Simulation summary

SiO2 (amorphous, 4.1 surface F per nm²), reaction aniline → NHPh* + H* (by N-H scission, opening one of the surface's Si-O bonds), 1.45 nm² periodic slab, gas held at 10 Pa / transition-state theory on optB88-vdW//r2SCAN+rVV10 (remark: r2SCAN+rVV10 missed its lab check on sticking probabilities; one patch of a glass that a learned potential made; the product can fall back, so it assumes a further step that takes 1 s; the slab has a lower form; with estimated vibrations) / log10 of the net rate per site in s⁻¹, ignoring competing reactions (150 °C) -9.1 / log10 of the net rate per site in s⁻¹, ignoring competing reactions (250 °C) -10.0 / log10 of the net rate per site in s⁻¹, ignoring competing reactions (350 °C) -10.7 / log10 of the net rate per site in s⁻¹, ignoring competing reactions (450 °C) -11.2
N(CH3)3* → CH3N(CH2)CH3* + H* on Al/Sc-terminated Al3Sc(111) / rev-vdW-DF2 (remark: this method missed its lab check) / activation barrier from the adsorbed reactant 1.23 eV / energy of the transition state relative to the gas-phase reactant 0.21 eV
dissociation step *CHCHO → *HCO + *CH on the (10-11) facet of Ru / harmonic transition-state theory on optB88-vdW//rev-vdW-DF2 (remark: the same calculation in rev-vdW-DF2 missed its lab check on barriers) / log10 of the forward rate constant in s⁻¹ (200 °C) 6.2 / log10 of the forward rate constant in s⁻¹ (300 °C) 7.5 / log10 of the forward rate constant in s⁻¹ (400 °C) 8.4 / log10 of the backward rate constant in s⁻¹ (300 °C, per site at unit coverages) -0.2
formation of SiHN(C(CH3)(NCH(CH3)2))(CH(CH3)2)* and H* from SiH2N(C(CH3)(NCH(CH3)2))(CH(CH3)2)* on the CoSi2(110) surface terminated by Co and Si atoms / harmonic transition-state theory on r2SCAN+rVV10//rev-vdW-DF2 (remark: the same calculation in rev-vdW-DF2 missed its lab check on barriers) / log10 of the forward rate constant in s⁻¹ (200 °C) 11.8 / log10 of the forward rate constant in s⁻¹ (300 °C) 12.1 / log10 of the forward rate constant in s⁻¹ (400 °C) 12.4 / log10 of the backward rate constant in s⁻¹ (300 °C, per site at unit coverages) 10.4
helium–aluminum neutral-atom pair in isolation, zero of energy at infinitely separated atoms, lowest electronic state obtained / scalar-relativistic PBE0 (remark: not checked against measurements) / interaction energy (0.05 Å apart) 5441.0 eV / interaction energy (0.07 Å apart) 3502.5 eV / interaction energy (0.1 Å apart) 2114.1 eV / interaction energy (0.125 Å apart) 1497.0 eV / interaction energy (0.15 Å apart) 1105.5 eV / interaction energy (0.2 Å apart) 658.6 eV
Si2V (P6222), silicon self-interstitial / RPBE (remark: not checked against measurements) / effective formation energy (stoichiometric crystal at 300 °C) 4.33 eV
substrate-free Hf0.5Zr0.5O2 film 6 cation layers thick, cut parallel to the (110) plane of the tetragonal P42/nmc crystal, indices defined for lattice constants 3.6, 3.6, 5.2 Å, hafnium and zirconium occupying alternate planes, double-sided adsorption with 1 HCl per side in a 26 Å² cell / r2SCAN+rVV10 (remark: not checked against measurements; it may have no barrier to the lower form; only metastable) / effective coordination number in cation layer 1 (counted from the surface, mean of both faces) 6.1 / effective coordination number in cation layer 2 (counted from the surface, mean of both faces) 6.4 / effective coordination number in cation layer 3 (counted from the surface, mean of both faces) 6.7
polar Pca2₁ phase of Hf0.5Zr0.5O2 with 6.25 cat.% Be and compensating vacancies on 3.12% of O sites, zero pressure, one Hf15Zr15Be2O62 SQS / HSE (remark: not checked against measurements) / lattice constant a 5.248 Å / lattice constant b 5.043 Å / lattice constant c 5.087 Å